Simulation summary

| formula | case | theory | remark | EB(O 1s) − ⟨EB(O 1s, defect-free film)⟩ [eV] |
|---|---|---|---|---|
| InGaZnO₄ (amorphous, low density, 5.53 g/cm³) | O atom (neighbours Zn at 1.90 Å (which has 4 O), Ga at 1.95 Å (5 O), Zn at 1.98 Å (4 O), In at 2.32 Å (6 O)), quenched sample no. 1, free of defects | r²SCAN ΔSCF | not checked against measurements; a learned potential made the glass | 0.38 |